Crystal; Symmetry; System; Method; Result
YZr2N3; I4/mmm; -0.5% biaxial strain in the (001) plane; hybrid DFT (HSE06); lowest zone-centre optic mode frequency (negative when imaginary) 179.9 cm⁻¹
double perovskite Ca3WO6; -; +1.5% shear deformation between [100] and [010]; DFT (PBEsol); "lowest zone-centre optic mode frequency (negative when imaginary) 70.69 cm⁻¹; average electronic part of the relative permittivity 4.425; n_avg (long-wavelength limit, mean over directions) 2.103"
CuAl; #221; +2.4% (001) biaxial strain, out-of-plane dimension fixed; BEEF-vdW; lowest zone-centre optic mode frequency (negative when imaginary) 213.9 cm⁻¹
CuInSe2; #160; -; DFT-LDA; lowest zone-centre optic mode frequency (negative when imaginary) 35.49 cm⁻¹
Sr2MnSnO6; #87; +2.4% (001) biaxial strain, out-of-plane dimension fixed; hybrid DFT (HSE06); lowest zone-centre optic mode frequency (negative when imaginary) -73.14 cm⁻¹
La6LuScO2; #225; -; MACE-MPA-0 (machine-learned potential); lowest zone-centre optic mode frequency (negative when imaginary) -25.41 cm⁻¹
MgCd3Zn3Se7; R3m; -; DFT (r2SCAN); "lowest zone-centre optic mode frequency (negative when imaginary) 21.90 cm⁻¹; mean κ_lat (T = 300 K) 5.114 W/m·K; lattice contribution to the thermal conductivity normal to the c axis at 300 K 5.623 W/m·K; lattice thermal conductivity κ_L along c at 300 K 4.096 W/m·K; average lattice thermal conductivity of the isotopically pure crystal at 300 K 5.257 W/m·K"
Hf2Se; #194; -; DFT (PBEsol); lowest zone-centre optic mode frequency (negative when imaginary) 75.54 cm⁻¹
Ag2CdSiSe2Te2; #5; -; DFT (PBEsol); lowest zone-centre optic mode frequency (negative when imaginary) 27.39 cm⁻¹
Be2PbZnTe4; #156; using the Be2HgZnTe4 cell parameters; DFT (PBEsol); lowest zone-centre optic mode frequency (negative when imaginary) -27.47 cm⁻¹
HfPtCuIn; #216; -; PET-OMAD-S (machine-learned potential); lowest zone-centre optic mode frequency (negative when imaginary) 88.16 cm⁻¹
W2Ru3Cu3; #38; -; PET-OMAD-S (machine-learned potential); lowest zone-centre optic mode frequency (negative when imaginary) 108.0 cm⁻¹